Task: estimate the LDA on r²SCAN+rVV10 geometries result for a freestanding HfO2 membrane with (001) faces and 6 cation layers, derived from the monoclinic P21/c polymorph (2×1 cell, bare, doped with 1 Ti for Hf per 53 Å² cell, dopants in the outermost cation layer) (remark: not checked against measurements).
Answer: solution energy relative to rutile TiO2 and monoclinic HfO2 -0.285 eV per Ti and doping-induced shift of the dopant-side vacuum level relative to the far-side vacuum level 0.03 eV

Task: estimate the r²SCAN on r²SCAN+rVV10 geometries result for a polar o-phase (Pca21) ZrO2 (001) film with 6 layers of metal ions and vacuum on both sides (polar axis c, 1×2 cell, with 2 × (OH⁻ added on the positive face and H⁺ added on the negative face), doped with 1 Ti for Zr per 53 Å² cell, dopants in the middle layers) (remark: not checked against measurements).
Answer: solution energy relative to rutile TiO2 and monoclinic ZrO2 0.275 eV per Ti